Calculated properties

With r2SCAN with semicore states, we obtain for a Zn atom (bonded to 4 O at 1.89 to 2.22 Å) in Ga-Zn-O in the amorphous phase (Ga:Zn at. ratio 1:1) (defect-free, melt-quenched sample 7) (remark: such values missed their lab check; a learned potential made the glass) a quadrupole coupling C_Q of ⁶⁷Zn of 48.7 MHz.

Calculations on the band of the C-C stretch of CH bonded to two C (mixed with the bend of CH bonded to two C; the highest in wavenumber of 4 such; 2 modes per cell) at the reacting site after the step O-H* + SiPh(OMe)3 → O-SiPh(OMe)2* + MeOH on OH-terminated α-cristobalite SiO$_2$(101) with 4.9 single Si-OH groups per nm² (lateral cell size 1.6 nm²) with r2SCAN+rVV10 (remark: the product may have lower forms) yield a share of the named motion in the band of 72 %.

Calculations on the reaction AlBr* + F* + HBr(g) → AlBr2* + HF(g) at a top Al atom (originally bonded to 3 F and 3 O) on fluorinated α-Al$_2$O$_3$(0001) with 10.2×10¹⁴ F/cm² (1.37 nm² cell of a rebuilt version of the surface) with HSE06-D3(BJ)//r2SCAN+rVV10 (remark: not checked against measurements; the surface has many rebuilt forms, and lower ones may exist) yield a reaction energy of the ligand's uptake of 0.26 eV.

With HSE, we obtain for an O vacancy with added SH near the interface of amorphous Al2O3 on amorphous InGaZnO4 (0.2 Å into the amorphous InGaZnO4 from interface 1) (remark: one site in one model; a lower structure may be missing; the passivant doesn't stay bonded at the defect; an unsure charge correction; not checked against measurements) a passivation reaction energy (negative if exothermic) exchanging atoms with orthorhombic S8 and H2 molecules (Fermi level at mid-gap of amorphous InGaZnO4) of -2.16 eV and a passivation reaction energy (negative if exothermic) from H2S, releasing 1/2 H2 (Fermi level at mid-gap of amorphous InGaZnO4) of -1.73 eV.

With r²SCAN, we obtain for an Zn atom inserted into amorphous Ti$_{35}$Al$_{15}$N$_{50}$ (relaxed from the largest voids, site-averaged) (remark: not checked against measurements; a learned potential made the glass) a solution energy (against bulk Zn) of 1.40 eV.

Calculations on the reaction MoF6(g) + 3/2 SiHCl3(g) + 3/2 H2(g) → Mo(s) + 3/2 SiF4(g) + 9/2 HCl(g) with CCSD(T) with measured sublimation enthalpies yield a reaction enthalpy at 298 K of -5.70 eV.

Calculations on atomic Cl adsorbed on 4H-SiC(0001), with one H on each top Si atom (coverage 1.02 per nm², reacted: HCl (with H from the surface, unbound)) with r2SCAN+rVV10 (remark: not checked against measurements) yield a reactive adsorption energy (against half a free Cl2 molecule) of 0.39 eV.

Calculations on a Ga atom (bonded to 4 O; 3.05 Å from the defect) at interstitial H (charge -1; as a hydroxyl; nearest metals Zn at 2.3 Å, Ga at 2.3 Å, Ga at 2.4 Å, Ga at 2.7 Å and Ga at 3.0 Å) in Ga-Zn-O in the amorphous phase (Ga:Zn at. ratio 5:1) with HSE06 on r2SCAN geometries (remark: such values missed their lab check; a learned potential made the glass; metals trap two of the electrons; includes a lasting rearrangement of the glass) yield a quadrupole coupling C_Q of ⁷¹Ga of -18.5 MHz.

With HSE, we obtain for near-interfacial O_i defect in an a-HfO$_2$/a-In$_2$O$_3$ stack (layer: amorphous HfO$_2$, distance from interface 1: 2.5 Å, bonded atoms: 2 Hf + 1 O (charge +2), 3 Hf (charge -2)) (remark: one site in one model) a net spin moment (charge state 0) of 0.00 μB, a length of the O atom's shortest bond, to O (charge state 0) of 1.457 Å and an intrinsic atomic orbital (IAO) charge of the O atom (charge state 0) of -0.36 e.

Calculations on Si on Hf's site next to Si on Hf's site in monoclinic HfO2 (space group P21/c) (in its lowest form at each charge) with HSE (remark: the supercell may bias an open shell's anisotropy; not checked against measurements) yield a transition level above the valence band top at a hydrostatic volume change of -1.5% (+1/0) of 0.894 eV, a transition level above the valence band top at a hydrostatic volume change of +1.5% (+1/0) of 0.943 eV, a transition level above the valence band top at +2% biaxial strain in the (001) plane (+1/0) of 1.012 eV, a transition level above the valence band top at -1% strain under uniaxial stress along [100] (+1/0) of 0.927 eV and a transition level above the valence band top at +1% strain under uniaxial stress along [100] (+1/0) of 0.884 eV.

Calculations on the S interstitial (S$_{i}$) in orthorhombic TiSi$_2$ (titanium disilicide) (space group Cmcm) (at 1 bar S$_2$, assuming no compound formation) with r2SCAN+rVV10 on rescaled r2SCAN geometries (remark: not checked against measurements) yield a log10 of the solubility in S atoms per host atom (100 °C) of -61.9, a log10 of the solubility in S atoms per host atom (400 °C) of -36.5 and a log10 of the solubility in S atoms per host atom (800 °C) of -24.7.

With r2SCAN+rVV10, we obtain for monolayer AlInSeTe$_2$ in the α-In$_2$Se$_3$ structure (bottom to top: Te-Al-Se-In-Te) (vs. polar structure (tetrahedral metal below), AbCaB phase with octahedral metals and centred middle anion, lattice fixed to that of the polar structure) (remark: not checked against measurements) an energy relative to the polar form of 671.08 meV per 5-atom cell.

Calculations on the recoil ejection of Cl from the surface of H-passivated Si(110) (initially one H per top-layer Si) with HCl added at a coverage of 0.8 nm⁻² (1.25 nm² slab at 0 K, Cl launched along the outward normal from 0.85 Å below the top atom, 1 bond to substrate Si) with PBEsol on r2SCAN geometries (remark: the same calculation in r2SCAN missed its lab check on differences between elements' cohesive energies) yield a frozen-atom removal energy (to take neutral Cl far away with every atom frozen) of 4.41 eV.

Calculations on the first intermediate in the aqueous cleavage of the Si-Si bond of Si(OH)3-SiH2PH2 (a cluster model of phosphorus-doped silicon) by water (3 further explicit waters, in pure water, associative path; at this point: adduct) with ωB97M-V/SMD//B3LYP-D4 yield a Si-Si Wiberg bond order (bond to the leaving group) of 0.87, an intrinsic atomic orbital charge on the central Si of 1.53 e and an intrinsic atomic orbital charge on the leaving Si of 0.27 e.

Calculations on a Cl atom (bonded to Si, and to Zn of the surface) of intact adsorbed SiMe3Cl on bare zinc-blende ZnS(110) (areal coverage of 0.82 per square nanometer) with r2SCAN ΔSCF on r2SCAN+rVV10 geometries (remark: not checked against measurements) yield a core-level Cl 2p3/2 binding-energy shift (relative to Cl bonded to Si in gaseous SiMe3Cl) of -0.06 eV, an initial-state part of the Cl 2p3/2 shift (relative to Cl bonded to Si in gaseous SiMe3Cl) of 1.52 eV and a final-state (screening) part of the Cl 2p3/2 shift (relative to Cl bonded to Si in gaseous SiMe3Cl) of -1.58 eV.

With RPBE, we obtain for a single In adatom at an A step (with a square microfacet) of Os(0001) an energy at the step's foot relative to the terrace of -0.874 eV.

With r²SCAN, we obtain for interstitial hydrogen in amorphous indium tin zinc oxide (In:Sn:Zn = 1:1:1) (structure 3, 150 atoms per cell, E$_F$ = E$_C$, μ = ½E(H$_2$)) (remark: a learned potential made the glass; not checked against measurements) a formation energy at the most stable site (charge +1) of -1.34 eV and a formation energy at the most stable site (charge -1, counting only the hydride at -1) of 1.07 eV.

With HSE, we obtain for oxygen vacancy near the a-HfO$_2$/a-InGaZnO$_4$ interface (depth in a-InGaZnO$_4$ = 0.8 Å, relative to interface 1) (remark: one site in one model; one charge is only metastable; a nearby site is lower; a lower state of another sort isn't counted; includes a wider rearrangement of the stack; a lower structure may be missing; this method missed its lab check) a transition level above valence band of amorphous InGaZnO4 (+2/+1) of 4.77 eV.

Calculations on the etch step (*Ge)(*Si)GeF2 + HF(g) → (*Ge)GeF3 + *SiH (HF breaking the Ge-Si back bond; once the site has reacted with 1 HF) on H-covered Si$_{0.5}$Ge$_{0.5}$(100) surface (2×1, 1 H on each dimer atom) (the Ge atom with initial neighbours F 1.75 Å, F 1.77 Å, Si 2.39 Å, Ge 2.43 Å, cleaving its 2.39 Å bond, 1.22 nm² slab cell) with HSE06-D3(BJ)//r2SCAN+rVV10 (remark: r2SCAN+rVV10 missed its lab check on barriers; one random arrangement of the alloy) yield an activation barrier (from the adsorbed state) of 2.07 eV, a transition-state energy (relative to the separated reactants) of 1.70 eV and a reverse barrier of 1.80 eV.

Calculations on Nb on Zr's site next to a vacancy of O in monoclinic ZrO2 (space group P21/c) (charge -1, spin 1, on the O site with 4 Zr at a mean 2.21 Å, about C1 symmetry, nucleus: O with 3 Zr at 2.05 to 2.15 Å, 3.58 Å from the atom with the most spin) with HSE yield a net p spin on the atom (in its PAW sphere) of 0.012 electrons.

With r2SCAN ΔSCF, we obtain for an O atom (neighbours In at 2.08 Å (which has 3 O), In at 2.12 Å (5 O), In at 2.26 Å (5 O), In at 2.52 Å (6 O); 2.87 Å from the defect) at an O vacancy (charge 0; the missing O was bonded to 4 In; nearest metals In at 1.4 Å, In at 2.1 Å, In at 2.2 Å, In at 2.5 Å and In at 3.8 Å) in amorphous In-Ga-Zn oxide (In:Ga:Zn = 10:1:1) (remark: not checked against measurements; a learned potential made the glass; it may ionize in a larger cell) a core-level O 1s binding-energy shift (relative to its element's mean in the defect-free film) of -0.38 eV.

Calculations on the Li interstitial (Li$_{i}$) in tetragonal rutile tin dioxide (net charge +1 per defect, number density 1 x 10^20/cm^3, scattering by free charge carriers excluded) with r2SCAN + T-matrix and Boltzmann transport (remark: this method missed its lab check on dopants that give free carriers; the defect's scattering is probably a little low) yield a mean phonon-defect scattering rate (1.5 THz) of 0.74 ns⁻¹, a mean phonon-defect scattering rate (2 THz) of 3.0 ns⁻¹, a mean phonon-defect scattering rate (3 THz) of 22 ns⁻¹, a mean phonon-defect scattering rate (4 THz) of 29 ns⁻¹, a mean phonon-defect scattering rate (6 THz) of 46 ns⁻¹ and a mean phonon-defect scattering rate (8 THz) of 63 ns⁻¹.

Calculations on Be on Ga's site next to Cd on Ga's site in wurtzite GaN (space group P63mc) (in its lowest form at each charge) with HSE (remark: not checked against measurements) yield a change in formation energy at a hydrostatic volume change of -1.5% (charge -1, Fermi level at the valence band top) of 25 meV, a change in formation energy at a hydrostatic volume change of +1.5% (charge -1, Fermi level at the valence band top) of -31 meV, a change in formation energy at -2% biaxial strain in the (001) plane (charge -1, Fermi level at the valence band top) of -84 meV, a change in formation energy at +2% biaxial strain in the (001) plane (charge -1, Fermi level at the valence band top) of -146 meV, a change in formation energy at -1% strain under uniaxial stress along [100] in the most favourable orientation (charge -1, Fermi level at the valence band top) of -61 meV and a change in formation energy at +1% strain under uniaxial stress along [100] in the most favourable orientation (charge -1, Fermi level at the valence band top) of -53 meV.

With r²SCAN, we obtain for Mn-doped 3C-SiC (F-43m) with 3.12% of the Si sites substituted (1.5×10²¹ cm⁻³) (periodically repeated neutral dopants, lattice constants fixed at the undoped r2SCAN values, no SOC) (remark: not checked against measurements) a computed mean energy of the majority-spin impurity band in the gap (above the valence band edge) of 1.47 eV, a computed bottom of the majority-spin impurity band in the gap (above the valence band edge) of 1.26 eV, a computed top of the majority-spin impurity band in the gap (above the valence band edge) of 1.63 eV, a filling of the majority-spin impurity band in the gap of 33 %, a share on Mn of the majority-spin impurity band in the gap of 47 % and a share on Mn's neighbors of the majority-spin impurity band in the gap of 25 %.